DFT results

| crystal | symmetry | system | method | remark | result |
|---|---|---|---|---|---|
| wurtzite InSb | P6$_{3}$mc | O$_\text{Sb}$ defect, in the growth regime where the defect forms most readily | r²SCAN+rVV10 with HSE06 band edges | further charges may be stable | formation energy with Fermi level at valence band top (charge 0) 2.43 eV; formation energy with Fermi level at valence band top (charge -1) 2.70 eV |
| m-HfO$_{2}$ | - | (La$_\text{Hf}$–C$_\text{O}$) defect complex | r2SCAN meta-GGA | - | metastable transition level above valence band (+4/+3) 0.68 eV; metastable transition level above valence band (+2/+1) 2.21 eV; metastable transition level above valence band (+1/0) 2.29 eV |